First-principles data

r2SCAN predicts that an O atom (bonded to 1 In, 1 Ga and 2 Zn; 3.79 Å from the defect) at an O vacancy (charge +2; the missing O was bonded to 1 Ga and 2 Zn; nearest metals Zn at 2.3 Å, Ga at 2.3 Å, Ga at 3.0 Å, Zn at 3.2 Å and Ga at 3.8 Å) in low-density amorphous InGaZnO4 (5.53 g/cm³) (remark: not checked against measurements; a learned potential made the glass; includes a lasting rearrangement of the glass; without the cell's charged background, about 0.2 eV higher per unit of positive charge; with the core hole its sign may differ) has an initial-state O 1s core-level binding energy shift relative to the O average in the defect-free film of 0.14 eV and a ΔE_B(O 1s, initial state) with respect to the same site in the defect-free cell of 0.13 eV.